DFT results

With r2SCAN meta-GGA, we obtain for Ti(V) in W3V2N5 [P-6m2] (1 out of 8) (remark: doubtful: the cells may differ in a second way, such as a distortion that only some of them made, so their differences needn't come from the stated change) an energy of substitution of -1.25 eV. With rev-vdW-DF2, we obtain for HgCu2GeS3Te(010) [Cm] (7.9 Å thick film) an ionisation energy of 5.63 eV.